trigonal ordered Ga0.5Al0.5N (11-20) (space group No. 156), 9.4 Å thick film by PBE+D3(BJ) (remark: doubtful: it includes the strain energy of another functional's geometry) => surface energy σ 2.37 J/m²